Computed values

- La₄InGaN₂ (space group P6̄m2), cell parameters taken from Sc₄InGaN₂: BEEF-vdW density of states within about 0.2 eV of the Fermi level 0.817 states/eV per atom
- TiRh7 (space group Fm-3m), +1% biaxial strain in the (110) plane: MS-B86bl (remark: doubtful: the k-mesh, or the interpolation on it, may be too coarse) density of states within about 0.2 eV of the Fermi level 0.844 states/eV per atom